First-principles data

crystal; symmetry; experimental value; method; remark; formation energy [eV/atom]
SnNiNb; F-43m; -; HSE06 hybrid DFT; doubtful: it includes the strain energy of another functional's geometry; -0.2
β-OsP4; -; -; PET-OMAD-S (machine-learned potential); -; -0.4
ordered Sn0.25Ge0.75S0.25Se0.75; Pm; -; AM05; -; -0.3
Ga2In2MgBa; P-3m1; -; DFT-LDA; doubtful: it includes the strain energy of another functional's geometry; -0.4
In5N2PAs2; R3m; -; BEEF-vdW; doubtful: it includes the strain energy of another functional's geometry; 0.1
IrTiGe; Pnma; -; DFT-LDA; doubtful: it includes the strain energy of another functional's geometry; -0.8
Pd2YbSi; Pnma; -; PET-OMat-S (machine-learned potential); -; -1.0
ZrTa5Mo6; Immm; -; BLYP; doubtful: it includes the strain energy of another functional's geometry; -0.1
Zn4MoTi5; P4/mmm; -; r2SCAN meta-GGA; -; -0.2
Pt3Mo; P63/mmc; -; MACE-MPA-0 (machine-learned potential); -; -0.3
ordered Ba0.5Sr0.5BF5; Imm2; -; HSE06 hybrid DFT; -; -3.5
Sn3SrBaO8; Cm; -; DFT (PBEsol); -; -2.2
NiCuO2; I4122; -; r2SCAN+rVV10; -; -0.9
AuIr2Lu2YMg3; Amm2; -; PET-MAD-S 1.6 (machine-learned potential); -; -0.7
Ca4Sn8Bi5Sb3; Cm; -; DFT (PBEsol); -; -0.3
Cs2GeBr6; Fm-3m; -; PET-OMat-S (machine-learned potential); -; -1.3
Ga2LuLaO6; R32; -; MACE-MPA-0 (machine-learned potential); -; -2.8
CuPd8Ge2; Immm; -; r2SCAN meta-GGA; -; -0.3
Au5Zn2; C2/c; -; GAM; doubtful: it includes the strain energy of another functional's geometry; -0.1
Bi4Sb2Se4S2Te3; P-1; -; r2SCAN-L; doubtful: it includes the strain energy of another functional's geometry; -0.3
In2Te5; C2/m; In2Te5 (phase not stated): formation enthalpy -191.7 kJ/mol; r2SCAN+D3(BJ); -; -0.3
GaAl4As2Sb3; I-4m2; -; DFT-LDA; doubtful: it includes the strain energy of another functional's geometry; -0.2
GaAlSeSTe; Cc; -; DFT-LDA; -; -0.7
AgRh2Sr6; P-31m; -; SevenNet-0 (machine-learned potential); -; -0.2